{"compound": "orthorhombic Ni5Sb5Sc2Y3", "space_group": "Imm2", "method": "r2SCAN meta-GGA", "density [g/cm³]": 6.91, "energy above competing phases [meV/atom]": 11, "cohesive energy [eV/atom]": 4.74}
{"compound": "orthorhombic CrCuS3Sr", "space_group": "Cmcm", "method": "r2SCAN meta-GGA", "density [g/cm³]": 4.44, "energy above competing phases [meV/atom]": 48, "cohesive energy [eV/atom]": 4.30}
{"compound": "Hf5Sn2Te3S9", "space_group": "Cm", "method": "r2SCAN meta-GGA", "density [g/cm³]": 5.62, "energy above competing phases [meV/atom]": 44, "cohesive energy [eV/atom]": 5.15}
{"compound": "ZrVF6", "space_group": "R-3", "method": "r2SCAN+rVV10", "density [g/cm³]": 3.77, "energy above competing phases [meV/atom]": 25, "cohesive energy [eV/atom]": 5.70}
{"compound": "orthorhombic AgMn2Se3", "space_group": "Cmc21", "method": "r2SCAN+rVV10", "density [g/cm³]": 5.08, "cohesive energy [eV/atom]": 3.61, "states at Fermi level [per eV per atom]": 0.35}
{"compound": "rhombohedral Co4Ga4Ge", "space_group": "R-3m", "method": "r2SCAN meta-GGA", "density [g/cm³]": 8.68, "energy above competing phases [meV/atom]": 28, "cohesive energy [eV/atom]": 3.94, "states at Fermi level [per eV per atom]": 0.28}
{"compound": "tetragonal EuHRhSi", "space_group": "P4/nmm", "method": "r2SCAN meta-GGA", "density [g/cm³]": 7.19, "energy above competing phases [meV/atom]": 19, "cohesive energy [eV/atom]": 4.56, "states at Fermi level [per eV per atom]": 0.69}
{"compound": "trigonal Co2F9K2", "space_group": "P3m1", "method": "r2SCAN+U", "density [g/cm³]": 3.27, "energy above competing phases [meV/atom]": 95}
{"compound": "orthorhombic CsHfMnSbTe2", "space_group": "Cmcm", "method": "r2SCAN+rVV10", "density [g/cm³]": 6.31, "energy above competing phases [meV/atom]": 72, "cohesive energy [eV/atom]": 3.94}
{"compound": "ZrAs2O6", "space_group": "R-3", "method": "r2SCAN meta-GGA", "density [g/cm³]": 3.73, "cohesive energy [eV/atom]": 5.18}
{"compound": "Pd7Ga3", "space_group": "C2/m", "method": "DFT (PBE)", "density [g/cm³]": 10.50, "energy above competing phases [meV/atom]": 1, "cohesive energy [eV/atom]": 3.96, "states at Fermi level [per eV per atom]": 0.31}
{"compound": "rhombohedral O12S3Sc2", "space_group": "R32", "method": "DFT (PBE)", "density [g/cm³]": 2.40, "energy above competing phases [meV/atom]": 42, "cohesive energy [eV/atom]": 5.25, "expt.": "O12S3Sc2 (rhombohedral, R-3): density = 2.565 g/cm³ (powder, X-ray)"}